## rhombohedral Zn2In2S5 (01-12) surface (R3m)
r2SCAN+rVV10 results
surface energy: 0.54 J/m2

## trigonal HgTe (11-22) surface (P-3m1)
r2SCAN+rVV10 results
remark: perhaps lowered by a distortion
surface energy: 0.20 J/m2

## tetragonal Cu3Pt2GaIr6S16 (112) surface (I-42m)
DFT-r2SCAN results
remark: may be polar
surface energy: 0.99 J/m2

## tetragonal MnGaAs2 (100) surface (I-42d)
DFT-r2SCAN results
surface energy: 0.70 J/m2

## triclinic Ca2MnNbO6 (1-10) surface (P1)
DFT-r2SCAN results
surface energy: 1.18 J/m2

## Y2CrNiSi4 (Pmmn), (013) surface
DFT-r2SCAN results
surface energy: 1.63 J/m2

## Ti4MnAl3 (P4/mmm), (201) surface
DFT-PBEsol results
surface energy: 1.87 J/m2

## trigonal ScBePS (01-13) surface (P3m1)
r2SCAN+rVV10 results
surface energy: 0.90 J/m2

## orthorhombic Hf2Co2H (110) surface (Cmce)
DFT-PBEsol results
surface energy: 2.02 J/m2

## hexagonal ScTiFe3Si (0001) surface (P63mc)
DFT-r2SCAN results
surface energy: 2.20 J/m2

## PdTiO4 (I41md), (100) surface
DFT-r2SCAN results
surface energy: 1.08 J/m2

## rhombohedral Mn4Co (11-20) surface (R-3m)
DFT-r2SCAN results
surface energy: 1.86 J/m2

## trigonal GeSe2S (20-21) surface (P3221)
DFT-r2SCAN results
surface energy: 0.21 J/m2

## CsBaBi (F-43m), (211) surface
r2SCAN+rVV10 results
remark: perhaps lowered by a distortion
surface energy: 0.38 J/m2

## hexagonal MnNiGa (10-12) surface (P63/mmc)
DFT-r2SCAN results
surface energy: 1.56 J/m2

## monoclinic Bi2Mg8Te5 (421) surface (C2)
r2SCAN+rVV10 results
surface energy: 0.49 J/m2